Computed values

CaAgZn (C2/m) by r²SCAN → shear modulus 17 GPa, Young's modulus 47 GPa
MgSbF5 (C2/c, #15) by r2SCAN with the gap of HSE06, with independent particles → film's extinction coefficient k at 193 nm 0.45, film's refractive index n at 193 nm 1.85
intermetallic CaHg2 (P6/mmm, #191) by the Boltzmann equation for a metal (on r2SCAN's electron-phonon coupling, with PBEsol's spin-orbit correction) → mean free path of electrons at 300 K in r2SCAN, with any correction for spin-orbit coupling 6.7 nm, phonon-limited resistivity at 300 K in r2SCAN, with any correction for spin-orbit coupling 26.93 μΩ cm, resistivity at 300 K of a square wire 8 nm wide in r2SCAN, with any correction for spin-orbit coupling 31.4 μΩ cm, Drude lifetime of the electrons at 300 K 7.67 fs, ratio of the highest to the lowest resistivity by direction in r2SCAN, with any correction for spin-orbit coupling 1.50, phonon-limited resistivity at 300 K along the best direction in r2SCAN, with any correction for spin-orbit coupling 20.94 μΩ cm
defect chalcopyrite Ga2HgS4 by r²SCAN → density 4.85 g/cm³, energy above competing phases -28 meV/atom, cohesive energy 3.24 eV/atom [experiment: density 5 g/cm³ (defect chalcopyrite)]
magnesium zinc selenide MgZn2Se3 (Cmc2_1, #36), temperature: 900, bands: hse06, carriers: electrons, doping: 19 by AMSET without the carriers' screening of phonons (r2SCAN's bands fitted to HSE06's, with spin-orbit coupling) → Seebeck coefficient with 10¹⁹ electrons per cm³ at 900 K by AMSET -219 μV/K, peak power factor with electrons at 900 K by AMSET 4.6 μW/(cm K²), peak power factor with electrons at 900 K by AMSET along the best axis 5.0 μW/(cm K²), ratio of the best axis's peak power factor with electrons at 900 K by AMSET to the worst axis's at that doping 1.1, peak figure of merit with electrons at 900 K for an assumed lattice 0.32
Si2Te (Cmcm) by HSE06+D3 → volume 25 Å³ per atom
(100)-oriented cubic WMgPb2O6 surface by r²SCAN → surface energy 0.9 J/m²
chromium iron phosphide CrFeP (Pnma, #62) by r²SCAN → density 6.71 g/cm³, energy above competing phases -130 meV/atom, cohesive energy 4.36 eV/atom
strontium vanadium oxide SrV4O10 (P-1, #2), gap: own, wavelength: 633, thickness: 200 by r2SCAN+U with independent particles and r2SCAN+U's gap, at long wavelengths → long-wave refractive index by independent particles 2.46, long-wave birefringence by independent particles 0.349
AlCa2PN4 (P2_1/m, #11) by HSE06 → volume 11 Å³ per atom
CdCu2SiSeS3 (Cm, #8) by r²SCAN → volume 20 Å³ per atom
Sc3Tc (P63/mmc) by r²SCAN → density 4.84 g/cm³, energy above competing phases 138 meV/atom, cohesive energy 4.63 eV/atom, states at Fermi level 0.63 per eV per atom